formula & case & method & remark & result \\
\hline
amorphous mixed oxide of indium, gallium and zinc in the atomic proportions 1:3:2 & In atom (neighbours O at 2.05, 2.08, 2.14 and 2.28 Å; nearest metal Ga at 2.87 Å; 5.02 Å from the defect) at an O vacancy holding one H (charge 0; as H on metal; the missing O was bonded to 2 Ga and 1 Zn; nearest metals Ga at 1.9 Å, Zn at 1.9 Å, Ga at 2.5 Å, Ga at 3.2 Å and In at 3.4 Å) & HSE06 on r²SCAN geometries & a learned potential made the glass; this form is never the stable one in HSE06 & s-orbital spin population in the atom's PAW sphere 0.077 electrons; l = 1 projected spin population in the atom's PAW augmentation sphere 0.042 electrons; d-projected spin population within the atomic PAW sphere 0.018 electrons \\
amorphous In-Ga oxide (In:Ga = 1:2) & In atom (neighbours O at 2.04, 2.07, 2.07 and 2.13 Å; nearest metal Ga at 3.23 Å; 4.82 Å from the defect) at an O vacancy holding two H (charge +1; as two H on metals; the missing O was bonded to 1 In and 2 Ga; nearest metals Ga at 1.8 Å, In at 2.4 Å, In at 3.1 Å, Ga at 3.3 Å and Ga at 3.4 Å) & DFT-r2SCAN & a learned potential made the glass; this form is never the stable one in HSE06 & s-orbital spin population in the atom's PAW sphere 0.001 electrons; l = 1 projected spin population in the atom's PAW augmentation sphere 0.001 electrons; d-projected spin population within the atomic PAW sphere 0.000 electrons \\
low-density amorphous InGaZnO$_{4}$ (5.53 g/cm³) & O atom (neighbours Ga at 1.83 Å (which has 4 O), In at 2.10 Å (3 O), In at 2.23 Å (6 O); 4.22 Å from the defect) at an O vacancy holding one H (charge 0; as H on metal; the missing O was bonded to 2 In and 1 Zn; nearest metals Zn at 1.9 Å, In at 2.2 Å, In at 2.2 Å, In at 3.2 Å and Zn at 3.2 Å) & LAK on r²SCAN geometries & a learned potential made the glass; it may ionize in a larger cell; this form is never the stable one in HSE06 & s-orbital spin population in the atom's PAW sphere 0.008 electrons; l = 1 projected spin population in the atom's PAW augmentation sphere 0.062 electrons \\
amorphous In-Zn oxide (In:Zn = 1:1) & O atom (neighbours Zn at 1.99 Å (which has 4 O), In at 2.22 Å (5 O), In at 2.24 Å (6 O), In at 2.24 Å (6 O); 2.52 Å from the defect) with the most spin in its sphere at interstitial H (charge 0; as H on metal; nearest metals Zn at 1.7 Å, Zn at 1.8 Å, In at 2.4 Å, Zn at 3.2 Å and In at 3.3 Å) & LAK on r²SCAN geometries & a learned potential made the glass; the structure isn't a minimum in HSE06; this form is never the stable one in HSE06 & s-orbital spin population in the atom's PAW sphere 0.004 electrons; l = 1 projected spin population in the atom's PAW augmentation sphere 0.145 electrons \\
amorphous gallium-zinc oxide (1:1 Ga:Zn) & O atom (neighbours Ga at 1.86 Å (which has 3 O), Zn at 1.90 Å (4 O), Zn at 1.94 Å (5 O); 2.87 Å from the defect) at an O vacancy (charge +1; the missing O was bonded to 2 Ga and 1 Zn; nearest metals Ga at 1.6 Å, Zn at 2.6 Å, Ga at 2.7 Å, Ga at 3.1 Å and Zn at 3.2 Å) & HSE06 on r²SCAN geometries & a learned potential made the glass; this form is never the stable one in HSE06 & s-orbital spin population in the atom's PAW sphere 0.008 electrons; l = 1 projected spin population in the atom's PAW augmentation sphere 0.054 electrons \\
amorphous indium-gallium oxide (1:5 In:Ga) & In atom (neighbours O at 2.11, 2.12, 2.15, 2.20 and 2.58 Å; nearest metal Ga at 2.93 Å; 2.09 Å from the defect) at an O vacancy holding one H (charge 0; as H on metal; the missing O was bonded to 1 In and 2 Ga; nearest metals Ga at 1.9 Å, In at 2.1 Å, Ga at 2.1 Å, Ga at 3.1 Å and Ga at 3.6 Å) & LAK on r²SCAN geometries & a learned potential made the glass; this form is never the stable one in HSE06 & s-orbital spin population in the atom's PAW sphere 0.054 electrons; l = 1 projected spin population in the atom's PAW augmentation sphere 0.044 electrons; d-projected spin population within the atomic PAW sphere 0.009 electrons \\
amorphous gallium-zinc oxide (1:2 Ga:Zn) & O atom (neighbours Ga at 1.84 Å (which has 4 O), Zn at 1.94 Å (4 O), Zn at 2.04 Å (4 O); 2.88 Å from the defect) at an O vacancy (charge +1; the missing O was bonded to 1 Ga and 2 Zn; nearest metals Ga at 1.7 Å, Zn at 2.0 Å, Zn at 2.3 Å, Ga at 3.2 Å and Ga at 3.5 Å) & LAK on r²SCAN geometries & a learned potential made the glass; this form is never the stable one in HSE06 & s-orbital spin population in the atom's PAW sphere 0.008 electrons; l = 1 projected spin population in the atom's PAW augmentation sphere 0.049 electrons \\
amorphous mixed oxide of indium, gallium and zinc in the atomic proportions 1:3:6 & In atom (neighbours O at 2.08, 2.14, 2.14, 2.16 and 2.19 Å; nearest metal Zn at 3.17 Å; 5.1 Å from the defect) at an O vacancy (charge +1; the missing O was bonded to 1 In, 1 Ga and 2 Zn; nearest metals Ga at 1.9 Å, Zn at 2.0 Å, Zn at 2.3 Å, In at 2.8 Å and Ga at 3.5 Å) & HSE06 on r²SCAN geometries & a learned potential made the glass; this form is never the stable one in HSE06 & s-orbital spin population in the atom's PAW sphere 0.003 electrons; l = 1 projected spin population in the atom's PAW augmentation sphere 0.002 electrons; d-projected spin population within the atomic PAW sphere 0.000 electrons \\